{"formula": "α-quartz SiO2(0001) covered with geminal silanols at a density of 9.7 nm⁻²", "case": "band of the antisymmetric Hf-Cl stretch of Cl bonded to Hf (2 modes per cell) at the reacting site after the step O-H* + HfCl4 → O-HfCl3* + HCl, 1.4 nm² supercell", "xc": "r²SCAN+rVV10", "remark": "not checked against measurements; the product may have lower forms; less sure, as it couples to atoms that were held", "infrared intensity (per cell, field normal to the surface) [km/mol]": 19}